DFT results

## NbPdSi [Pnma, no. 62], (010) face, 9.4 Å film
optB88-vdW results
electron work function: 4.62 eV

## NbW [Fd-3m, no. 227], (111) face, 14.8 Å film
r2SCAN meta-GGA results
γ$_{surf}$: 3.08 J/m²